{"formula": "wurtzite Al₀.₇₅Sc₀.₂₅N alloyed with Zn and Zr at 4.17% and 4.17% of the cation sites, respectively", "case": "0 GPa, Al₃₂Sc₁₂Zr₂Zn₂N₄₈ quasirandom supercell, single configuration, one polar domain", "xc": "DFT-LDA", "remark": "the same calculation in r2SCAN+rVV10 missed its lab check", "d33 [pm/V]": 25.0, "d31 [pm/V]": -9.1, "d15 [pm/V]": -3.3, "film piezoelectric modulus d33,f under substrate clamping, along c [pm/V]": 12.81}
{"formula": "wurtzite GaN alloyed with Be and Zr at 8.33% and 8.33% of the cation sites, respectively", "case": "0 GPa, Ga₄₀Be₄Zr₄N₄₈ quasirandom supercell, single configuration, one polar domain", "xc": "r²SCAN", "remark": "the same calculation in r2SCAN+rVV10 missed its lab check", "d33 [pm/V]": 3.9, "d31 [pm/V]": -1.8, "d15 [pm/V]": -2.9, "film piezoelectric modulus d33,f under substrate clamping, along c [pm/V]": 2.83}
{"formula": "Ti-doped polar orthorhombic HfO₂ (Pca2₁) with Ti on 6.25% of cation sites", "case": "unstressed, one Hf₃₀Ti₂O₆₄ special quasi-random structure, single-domain, long axis labelled 1, positive 3 along the polarization relative to the fluorite parent phase", "xc": "DFT-LDA", "remark": "not checked against measurements", "d33 [pm/V]": -2.4, "d31 [pm/V]": -2.3, "d32 [pm/V]": -2.0, "d15 [pm/V]": -2.6, "d24 [pm/V]": 8.1, "film piezoelectric modulus d33,f under substrate clamping, along c [pm/V]": -3.79}
{"formula": "wurtzite AlN with In on 50% of the cation sites", "case": "stress-free, one quasi-random Al24In24N48 cell, single domain", "xc": "r²SCAN+rVV10", "remark": "this method missed its lab check", "d33 [pm/V]": 6.4, "d31 [pm/V]": -3.0, "d15 [pm/V]": -5.3, "film piezoelectric modulus d33,f under substrate clamping, along c [pm/V]": 4.40}
{"formula": "wurtzite AlN alloyed with Be and Sn at 12.5% and 12.5% of the cation sites, respectively", "case": "0 GPa, Al₃₆Be₆Sn₆N₄₈ quasirandom supercell, single configuration, one polar domain", "xc": "HSE", "remark": "the same calculation in r2SCAN+rVV10 missed its lab check", "d33 [pm/V]": 6.1, "d31 [pm/V]": -2.5, "d15 [pm/V]": -2.7, "film piezoelectric modulus d33,f under substrate clamping, along c [pm/V]": 4.52}
{"formula": "polar o-phase Hf₀.₅Zr₀.₅O₂ (Pca2_1) doped with Al on 6.25% of cation sites, with 1.56% of the O sites vacant for charge compensation and a further 1.56% vacant uncompensated", "case": "unstressed, one Hf₁₅Zr₁₅Al₂O₆₂ special quasi-random structure, single-domain, long axis labelled 1, positive 3 along the polarization relative to the fluorite parent phase", "xc": "DFT-LDA", "remark": "not checked against measurements", "d33 [pm/V]": -2.5, "d31 [pm/V]": -1.0, "d32 [pm/V]": -1.8, "d15 [pm/V]": -2.7, "d24 [pm/V]": 12.2, "film piezoelectric modulus d33,f under substrate clamping, along c [pm/V]": -3.45}
{"formula": "polar orthorhombic Hf₀.₅Zr₀.₅O₂ (space group 29) with cation-site B at 12.5% and compensating O vacancies on 3.12% of the O sublattice", "case": "unstressed, one Hf₁₄Zr₁₄B₄O₆₂ special quasi-random structure, single-domain, long axis labelled 1, positive 3 along the polarization relative to the fluorite parent phase", "xc": "r²SCAN+rVV10", "remark": "not checked against measurements", "d33 [pm/V]": -1.7, "d31 [pm/V]": -2.9, "d32 [pm/V]": -0.8, "d15 [pm/V]": -2.7, "d24 [pm/V]": 5.2, "film piezoelectric modulus d33,f under substrate clamping, along c [pm/V]": -2.81}
{"formula": "polar orthorhombic (Pca21) ZrO2 with C on 6.25% of the cation sites", "case": "stress-free, one quasi-random Zr30C2O64 cell, single domain, axis 1 the long one and 3 along the polarization as counted from fluorite", "xc": "DFT-LDA", "remark": "not checked against measurements", "d33 [pm/V]": -1.5, "d31 [pm/V]": -0.8, "d32 [pm/V]": -2.3, "d15 [pm/V]": -1.2, "d24 [pm/V]": 8.6, "film piezoelectric modulus d33,f under substrate clamping, along c [pm/V]": -2.59}
{"formula": "HfO₂:(Y,Nb) in the polar Pca2₁ phase, on 3.12% and 3.12% of cation sites respectively", "case": "unstressed, one Hf₃₀YNbO₆₄ special quasi-random structure, single-domain, long axis labelled 1, positive 3 along the polarization relative to the fluorite parent phase", "xc": "HSE", "remark": "not checked against measurements", "d33 [pm/V]": -1.6, "d31 [pm/V]": -4.6, "d32 [pm/V]": -1.5, "d15 [pm/V]": -3.7, "d24 [pm/V]": 5.9, "film piezoelectric modulus d33,f under substrate clamping, along c [pm/V]": -3.27}
{"formula": "polar orthorhombic ZrO₂ (space group 29) with cation-site Pb at 9.38% and compensating O vacancies on 4.69% of the O sublattice", "case": "unstressed, one Zr₂₉Pb₃O₆₁ special quasi-random structure, single-domain, long axis labelled 1, positive 3 along the polarization relative to the fluorite parent phase", "xc": "r²SCAN+rVV10", "remark": "not checked against measurements", "d33 [pm/V]": -2.4, "d31 [pm/V]": -2.7, "d32 [pm/V]": -7.4, "d15 [pm/V]": -4.4, "d24 [pm/V]": 8.6, "film piezoelectric modulus d33,f under substrate clamping, along c [pm/V]": -5.35}
{"formula": "polar orthorhombic ZrO₂ (space group 29) with cation-site In at 6.25% and compensating O vacancies on 1.56% of the O sublattice", "case": "unstressed, one Zr₃₀In₂O₆₃ special quasi-random structure, single-domain, long axis labelled 1, positive 3 along the polarization relative to the fluorite parent phase", "xc": "GGA-PBEsol", "remark": "not checked against measurements", "d33 [pm/V]": -1.9, "d31 [pm/V]": -2.2, "d32 [pm/V]": -2.6, "d15 [pm/V]": -2.0, "d24 [pm/V]": 9.7, "film piezoelectric modulus d33,f under substrate clamping, along c [pm/V]": -3.53}
{"formula": "ZrO₂:(Y,V) in the polar Pca2₁ phase, on 9.38% and 9.38% of cation sites respectively", "case": "unstressed, one Zr₂₆Y₃V₃O₆₄ special quasi-random structure, single-domain, long axis labelled 1, positive 3 along the polarization relative to the fluorite parent phase", "xc": "HSE", "remark": "not checked against measurements; the polar phase is strongly distorted; uncertain, as one strain is very soft; functionals disagree widely", "d33 [pm/V]": -5.2}
{"formula": "polar orthorhombic (Pca21) HfO2 with N on 3.12% of the anion sites and F on 3.12% of the anion sites", "case": "stress-free, Hf32O60N2F2 cell, single domain, axis 1 the long one and 3 along the polarization as counted from fluorite", "xc": "r²SCAN+rVV10", "remark": "not checked against measurements", "d33 [pm/V]": -1.3, "d31 [pm/V]": -2.5, "d32 [pm/V]": -1.9, "d15 [pm/V]": -2.4, "d24 [pm/V]": 6.1, "film piezoelectric modulus d33,f under substrate clamping, along c [pm/V]": -2.67}
{"formula": "polar orthorhombic (Pca21) HfO2 with N on 3.12% of the anion sites and compensating vacancies on 1.56% of the O sites", "case": "stress-free, Hf32O61N2 cell, single domain, axis 1 the long one and 3 along the polarization as counted from fluorite", "xc": "r²SCAN+rVV10", "remark": "not checked against measurements", "d33 [pm/V]": -1.4, "d31 [pm/V]": -2.1, "d32 [pm/V]": -1.8, "d15 [pm/V]": -1.8, "d24 [pm/V]": 6.6, "film piezoelectric modulus d33,f under substrate clamping, along c [pm/V]": -2.62}
{"formula": "boron-doped wurtzite Al₀.₆₇Sc₀.₃₃N (12.5% of cation sites)", "case": "0 GPa, Al₂₆Sc₁₆B₆N₄₈ quasirandom supercell, single configuration, one polar domain", "xc": "r²SCAN", "remark": "the same calculation in r2SCAN+rVV10 missed its lab check", "d33 [pm/V]": 22.1, "d31 [pm/V]": -7.7, "d15 [pm/V]": -2.4, "film piezoelectric modulus d33,f under substrate clamping, along c [pm/V]": 11.97}
{"formula": "w-AlN with 25% La on the cation sublattice, ordered as complete columns parallel to c", "case": "single-domain configuration, supercell of Al₃₆La₁₂N₄₈, σij = 0 for all components", "xc": "GGA-PBEsol", "remark": "the same calculation in r2SCAN+rVV10 missed its lab check", "d33 [pm/V]": 4.3, "d31 [pm/V]": -2.2, "d15 [pm/V]": -8.3, "film piezoelectric modulus d33,f under substrate clamping, along c [pm/V]": 3.14}
{"formula": "wurtzite AlN alloyed with Zn and W at 12.5% and 4.17% of the cation sites, respectively", "case": "0 GPa, Al₄₀Zn₆W₂N₄₈ quasirandom supercell, single configuration, one polar domain", "xc": "GGA-PBEsol", "remark": "the same calculation in r2SCAN+rVV10 missed its lab check", "d33 [pm/V]": 7.8, "d31 [pm/V]": -3.1, "d15 [pm/V]": -3.3, "film piezoelectric modulus d33,f under substrate clamping, along c [pm/V]": 5.56}
{"formula": "polar orthorhombic (Pca21) ZrO2 with Mg on 3.12% of the cation sites and compensating vacancies on 1.56% of the O sites", "case": "stress-free, one quasi-random Zr31MgO63 cell, single domain, axis 1 the long one and 3 along the polarization as counted from fluorite", "xc": "GGA-PBEsol", "remark": "not checked against measurements", "d33 [pm/V]": -2.1, "d31 [pm/V]": -2.1, "d32 [pm/V]": -3.3, "d15 [pm/V]": -3.2, "d24 [pm/V]": 9.9, "film piezoelectric modulus d33,f under substrate clamping, along c [pm/V]": -3.83}
{"formula": "polar orthorhombic ZrO₂ (space group 29) with cation-site Mn at 6.25% and compensating O vacancies on 3.12% of the O sublattice", "case": "unstressed, one Zr₃₀Mn₂O₆₂ special quasi-random structure, single-domain, long axis labelled 1, positive 3 along the polarization relative to the fluorite parent phase", "xc": "r²SCAN+rVV10", "remark": "not checked against measurements", "d33 [pm/V]": -1.8, "d31 [pm/V]": -1.8, "d32 [pm/V]": -3.6, "d15 [pm/V]": -2.5, "d24 [pm/V]": 8.4, "film piezoelectric modulus d33,f under substrate clamping, along c [pm/V]": -3.55}
{"formula": "wurtzite AlN with Ca on 16.7% of the cation sites and Ge on 16.7% of the cation sites", "case": "stress-free, one quasi-random Al32Ca8Ge8N48 cell, single domain", "xc": "r²SCAN+rVV10", "remark": "this method missed its lab check", "d33 [pm/V]": 5.7, "d31 [pm/V]": -2.6, "d15 [pm/V]": -4.1, "film piezoelectric modulus d33,f under substrate clamping, along c [pm/V]": 3.94}
{"formula": "lutetium-doped wurtzite AlN (50% of cation sites)", "case": "0 GPa, Al₂₄Lu₂₄N₄₈ quasirandom supercell, single configuration, one polar domain", "xc": "DFT-LDA", "remark": "the same calculation in r2SCAN+rVV10 missed its lab check", "d33 [pm/V]": 53.0, "d31 [pm/V]": -20.1, "d15 [pm/V]": -2.1, "film piezoelectric modulus d33,f under substrate clamping, along c [pm/V]": 18.82}
{"formula": "wurtzite GaN alloyed with Ca and Ti at 25% and 25% of the cation sites, respectively", "case": "0 GPa, Ga₂₄Ca₁₂Ti₁₂N₄₈ quasirandom supercell, single configuration, one polar domain", "xc": "GGA-PBEsol", "remark": "the same calculation in r2SCAN+rVV10 missed its lab check", "d33 [pm/V]": 16.1, "d31 [pm/V]": -6.5, "d15 [pm/V]": -4.4, "film piezoelectric modulus d33,f under substrate clamping, along c [pm/V]": 8.39}
{"formula": "wurtzite Al0.75Sc0.25N with Zn on 6.25% of the cation sites and compensating vacancies on 2.08% of the N sites", "case": "stress-free, one quasi-random Al33Sc12Zn3N47 cell, single domain", "xc": "DFT-LDA", "remark": "the same calculation in r2SCAN+rVV10 missed its lab check", "d33 [pm/V]": 17.3, "d31 [pm/V]": -6.4, "d15 [pm/V]": -3.6, "film piezoelectric modulus d33,f under substrate clamping, along c [pm/V]": 10.04}
{"formula": "polar orthorhombic (Pca21) ZrO2 with Tm on 18.8% of the cation sites and compensating vacancies on 4.69% of the O sites", "case": "stress-free, one quasi-random Zr26Tm6O61 cell, single domain, axis 1 the long one and 3 along the polarization as counted from fluorite", "xc": "HSE", "remark": "not checked against measurements; the polar phase is strongly distorted; functionals disagree widely", "d33 [pm/V]": 1.5, "film piezoelectric modulus d33,f under substrate clamping, along c [pm/V]": 0.70}
{"formula": "wurtzite Al₀.₆₇Sc₀.₃₃N with substitutional Zn on 12.5% of cations, charge-compensated by N vacancies on 4.17% of the N sublattice", "case": "0 GPa, Al₂₆Sc₁₆Zn₆N₄₆ quasirandom supercell, single configuration, one polar domain", "xc": "r²SCAN", "remark": "the same calculation in r2SCAN+rVV10 missed its lab check", "d33 [pm/V]": 24.4, "d31 [pm/V]": -8.6, "d15 [pm/V]": -2.5, "film piezoelectric modulus d33,f under substrate clamping, along c [pm/V]": 13.42}
{"formula": "polar orthorhombic (Pca21) Hf0.75Zr0.25O2 with La on 6.25% of the cation sites and compensating vacancies on 1.56% of the O sites", "case": "stress-free, one quasi-random Hf23Zr7La2O63 cell, single domain, axis 1 the long one and 3 along the polarization as counted from fluorite", "xc": "r²SCAN", "remark": "not checked against measurements", "d33 [pm/V]": -1.8, "d31 [pm/V]": -3.9, "d32 [pm/V]": -2.4, "d15 [pm/V]": -4.7, "d24 [pm/V]": 6.8, "film piezoelectric modulus d33,f under substrate clamping, along c [pm/V]": -3.70}
{"formula": "dysprosium-doped wurtzite AlN (4.17% of cation sites)", "case": "0 GPa, Al₄₆Dy₂N₄₈ quasirandom supercell, single configuration, one polar domain", "xc": "GGA-PBEsol", "remark": "the same calculation in r2SCAN+rVV10 missed its lab check", "d33 [pm/V]": 7.0, "d31 [pm/V]": -2.9, "d15 [pm/V]": -3.5, "film piezoelectric modulus d33,f under substrate clamping, along c [pm/V]": 5.00}
{"formula": "HfO₂:(Lu,Ta) in the polar Pca2₁ phase, on 3.12% and 3.12% of cation sites respectively", "case": "unstressed, one Hf₃₀LuTaO₆₄ special quasi-random structure, single-domain, long axis labelled 1, positive 3 along the polarization relative to the fluorite parent phase", "xc": "r²SCAN+rVV10", "remark": "not checked against measurements", "d33 [pm/V]": -2.1, "d31 [pm/V]": -2.7, "d32 [pm/V]": -1.8, "d15 [pm/V]": -2.4, "d24 [pm/V]": 6.6, "film piezoelectric modulus d33,f under substrate clamping, along c [pm/V]": -3.47}
{"formula": "wurtzite AlN alloyed with In and Gd at 12.5% and 12.5% of the cation sites, respectively", "case": "0 GPa, Al₃₆In₆Gd₆N₄₈ quasirandom supercell, single configuration, one polar domain", "xc": "HSE", "remark": "the same calculation in r2SCAN+rVV10 missed its lab check", "d33 [pm/V]": 8.1, "d31 [pm/V]": -3.6, "d15 [pm/V]": -4.5, "film piezoelectric modulus d33,f under substrate clamping, along c [pm/V]": 5.35}
{"formula": "wurtzite GaN alloyed with Be and Ti at 4.17% and 4.17% of the cation sites, respectively", "case": "0 GPa, Ga₄₄Be₂Ti₂N₄₈ quasirandom supercell, single configuration, one polar domain", "xc": "HSE", "remark": "the same calculation in r2SCAN+rVV10 missed its lab check", "d33 [pm/V]": 2.6, "d31 [pm/V]": -1.2, "d15 [pm/V]": -2.5, "film piezoelectric modulus d33,f under substrate clamping, along c [pm/V]": 1.92}
{"formula": "polar orthorhombic ZrO₂ (space group 29) with cation-site Ca at 3.12% and compensating O vacancies on 1.56% of the O sublattice", "case": "unstressed, one Zr₃₁CaO₆₃ special quasi-random structure, single-domain, long axis labelled 1, positive 3 along the polarization relative to the fluorite parent phase", "xc": "DFT-LDA", "remark": "not checked against measurements", "d33 [pm/V]": -3.3, "d31 [pm/V]": 0.4, "d32 [pm/V]": -3.5, "d15 [pm/V]": -1.4, "d24 [pm/V]": 9.2, "film piezoelectric modulus d33,f under substrate clamping, along c [pm/V]": -4.35}
{"formula": "wurtzite AlN alloyed with B and Y at 8.33% and 8.33% of the cation sites, respectively", "case": "0 GPa, Al₄₀B₄Y₄N₄₈ quasirandom supercell, single configuration, one polar domain", "xc": "GGA-PBEsol", "remark": "the same calculation in r2SCAN+rVV10 missed its lab check", "d33 [pm/V]": 8.5, "d31 [pm/V]": -3.3, "d15 [pm/V]": -3.2, "film piezoelectric modulus d33,f under substrate clamping, along c [pm/V]": 6.04}